We ran rVV10 on Cl substituting for Te (site 3 of 4) in WMo2VTe8 (Pmm2) (1 in 16) and found that its cell length a is 3.582 Å, its unit-cell edge length b is 14.05 Å, its c-axis length is 6.216 Å, its doped-site bond distance d_avg, averaged over the 3 nearest neighbours is 2.505 Å and its relative variation of the volume per atom is -1.694 %.

We ran r2SCAN on P substituting for As (next to 4 Ga) in In2Ga2BAs5 (I-4m2) (1 in 25) and found that its cell length a is 3.958 Å, its c-axis length is 29.10 Å, its doped-site bond distance d_avg, averaged over the 4 nearest neighbours is 2.375 Å and its relative variation of the volume per atom is -0.472 %.

When tetragonal PdRb2H2 (I4/mmm, no. 139) is calculated with r2SCAN, the cell length a is 4.305 Å, the c-axis length is 12.77 Å, the density ρ is 3.921 g/cm³, the average nearest-neighbor distance is 2.201 Å and the separation of the closest pair of atoms is 1.692 Å.

We ran r2SCAN on Be3Zn3SeTe5 (P3m1) and found that its cell length a is 4.100 Å and its c-axis length is 20.32 Å.

We ran PBEsol on a Mn substitutional on Pd (Mn_Pd) in orthorhombic Pd2Nb (Immm, no. 71) (5.56% Mn doping) and found that its cell length a is 2.790 Å, its unit-cell edge length b is 3.919 Å, its c-axis length is 8.355 Å, its doped-site bond distance d_avg, averaged over the 12 nearest neighbours is 2.765 Å and its relative variation of the volume per atom is -0.223 %.

When a N substitutional on O (N_O) (site 1 of 4) in tetragonal Ta5Ba2O9 (P4/mmm, no. 123) (1 out of 18) is calculated with r2SCAN, the cell length a is 4.170 Å, the c-axis length is 12.25 Å, the doped-site bond distance d_avg, averaged over the 4 nearest neighbours is 2.056 Å and the relative variation of the volume per atom is -0.019 %.

When a Ge substitutional on Si (Ge_Si) in orthorhombic HgCu2SiS2Se2 (Fmm2, no. 42) (1 out of 4) is calculated with r2SCAN, the cell length a is 7.931 Å, the unit-cell edge length b is 7.976 Å, the c-axis length is 10.63 Å, the doped-site bond distance d_avg, averaged over the 4 nearest neighbours is 2.322 Å and the relative variation of the volume per atom is 0.812 %.

We ran HSE06 on Sr2SnS3Se (Ama2) and found that its cell length a is 10.05 Å, its unit-cell edge length b is 10.64 Å and its c-axis length is 7.462 Å.

We ran r2SCAN on tetragonal NiLaCa2 (P4mm, no. 99) and found that its cell length a is 3.586 Å, its c-axis length is 9.653 Å, its density ρ is 3.715 g/cm³, its average nearest-neighbor distance is 3.143 Å and its separation of the closest pair of atoms is 2.930 Å.

When rhombohedral AuPd3P8 (R-3, no. 148) is calculated with r2SCAN, the cell length a is 8.190 Å and the c-axis length is 10.06 Å.

We ran r2SCAN on tetragonal Pt12HfSc3 (P4/mmm, no. 123) and found that its cell length a is 3.988 Å and its c-axis length is 15.95 Å.

We ran r2SCAN on trigonal ordered Hf0.5Zr1.5AlC (P3m1, no. 156) and found that its cell length a is 3.304 Å and its c-axis length is 14.54 Å.

We ran r2SCAN on tetragonal GaScY (P4/nmm, no. 129) and found that its cell length a is 4.275 Å and its c-axis length is 7.905 Å.

We ran r2SCAN on tetragonal Bi2CoLa4 (I4/mmm, no. 139) and found that its cell length a is 5.013 Å, its c-axis length is 17.95 Å, its density ρ is 7.600 g/cm³, its average nearest-neighbor distance is 2.906 Å and its separation of the closest pair of atoms is 2.507 Å.

We ran r2SCAN on a Sb substitutional on Cd (Sb_Cd) in chalcopyrite cadmium silicon diarsenide (1 out of 8) and found that its cell length a is 6.025 Å, its c-axis length is 10.74 Å, its doped-site bond distance d_avg, averaged over the 4 nearest neighbours is 2.778 Å and its relative variation of the volume per atom is 1.655 %.

When hexagonal Rh3Ti (P63/mmc, no. 194) is calculated with r2SCAN, the cell length a is 5.459 Å, the c-axis length is 4.334 Å, the density ρ is 10.59 g/cm³, the average nearest-neighbor distance is 2.678 Å and the separation of the closest pair of atoms is 2.677 Å. Experimentally, Rh3Ti (Pm-3m) has a density of 10.51 g/cm³.

When orthorhombic BiIn2RuO8 (Cmmm, no. 65) is calculated with r2SCAN, the cell length a is 6.729 Å, the unit-cell edge length b is 6.884 Å and the c-axis length is 6.531 Å.

We ran PBEsol on a Cu substitutional on Al (Cu_Al) (next to 6 Al and 6 Co) in hexagonal Al5Co2 (P63/mmc, no. 194) (1 out of 20) and found that its cell length a is 7.568 Å, its c-axis length is 7.545 Å, its doped-site bond distance d_avg, averaged over the 12 nearest neighbours is 2.527 Å and its relative variation of the volume per atom is -0.755 %.

When monoclinic NbCs2Br2I4 (C2/m, no. 12) is calculated with r2SCAN, the cell length a is 13.74 Å, the unit-cell edge length b is 8.132 Å, the c-axis length is 6.775 Å, the density ρ is 4.535 g/cm³, the average nearest-neighbor distance is 2.947 Å and the conventional unit-cell parameter β is 97.00 deg.

When hexagonal Pt3Hf5 (P63/mcm, no. 193) is calculated with r2SCAN, the cell length a is 8.169 Å and the c-axis length is 5.337 Å.

When orthorhombic AlPd2Ba (Pmmn, no. 59) is calculated with PBEsol, the cell length a is 4.320 Å, the unit-cell edge length b is 6.959 Å, the c-axis length is 6.196 Å, the density ρ is 6.723 g/cm³, the average nearest-neighbor distance is 2.746 Å and the separation of the closest pair of atoms is 2.554 Å.

When a P substitutional on As (P_As) (site 6 of 6) in rhombohedral AlIn6As6Sb (R3m, no. 160) (5.56% P doping) is calculated with r2SCAN, the cell length a is 4.311 Å, the c-axis length is 74.34 Å, the doped-site bond distance d_avg, averaged over the 4 nearest neighbours is 2.579 Å and the relative variation of the volume per atom is -0.447 %.

When a 2D sheet of ordered Hf0.75Ti0.25S0.75Se1.25 is calculated with r2SCAN, the cell length a is 3.684 Å, the unit-cell edge length b is 12.72 Å and the vertical height h between the lowest and highest atoms is 3.308 Å.

We ran r2SCAN on a Zr substitutional on Ti (Zr_Ti) (site 1 of 2) in trigonal Ti3Sr2BaO9 (P-3m1, no. 164) (1 out of 6) and found that its cell length a is 5.629 Å, its c-axis length is 6.894 Å, its doped-site bond distance d_avg, averaged over the 6 nearest neighbours is 2.070 Å and its relative variation of the volume per atom is 2.898 %.

When tetragonal ordered Ta0.5Nb0.5Al (P4/mmm, no. 123) is calculated with r2SCAN, the cell length a is 3.987 Å and the c-axis length is 4.180 Å.

We ran r2SCAN on a vanadium substitutional on Cr in rhombohedral FeCrY2 (R3m, no. 160) (1 out of 7) and found that its cell length a is 3.740 Å, its c-axis length is 22.48 Å, its doped-site bond distance d_avg, averaged over the 3 nearest neighbours is 2.216 Å and its relative variation of the volume per atom is 0.483 %.

When a Sn substitutional on In (Sn_In) (4-fold site) in cubic In7Pd3 (Im-3m, no. 229) (1 out of 28) is calculated with r2SCAN, the cell length a is 9.514 Å, the doped-site bond distance d_avg, averaged over the 4 nearest neighbours is 2.761 Å and the relative variation of the volume per atom is 0.074 %.

We ran r2SCAN on tetragonal Cr5V3 (P4/mmm, no. 123) and found that its cell length a is 2.873 Å, its c-axis length is 11.56 Å, its density ρ is 7.181 g/cm³, its average nearest-neighbor distance is 2.470 Å and its separation of the closest pair of atoms is 2.443 Å.

When a Bi substitutional on Te (Bi_Te) in tetragonal K2TeBr4I2 (I4/m, no. 87) (1 out of 4) is calculated with r2SCAN, the cell length a is 7.673 Å, the c-axis length is 11.46 Å, the doped-site bond distance d_avg, averaged over the 6 nearest neighbours is 2.874 Å and the relative variation of the volume per atom is 0.470 %.

When an In substitutional on Mo (In_Mo) (site 3 of 3) in trigonal CrMo7N8 (P3m1, no. 156) (1 out of 14) is calculated with r2SCAN, the cell length a is 5.785 Å, the c-axis length is 5.580 Å, the doped-site bond distance d_avg, averaged over the 6 nearest neighbours is 2.264 Å and the relative variation of the volume per atom is 2.861 %.

When W substituting for Co in delafossite PdCoO2 (R-3m) (14.3% W) is calculated with r2SCAN, the cell length a is 2.852 Å, the c-axis length is 18.14 Å, the doped-site bond distance d_avg, averaged over the 6 nearest neighbours is 1.968 Å and the relative variation of the volume per atom is 4.074 %.

We ran r2SCAN on W substituting for Hf (6-fold site) in Hf3Ge2 (P4/mbm) (1 in 18) and found that its cell length a is 7.099 Å, its c-axis length is 3.666 Å, its doped-site bond distance d_avg, averaged over the 6 nearest neighbours is 2.741 Å and its relative variation of the volume per atom is -1.477 %.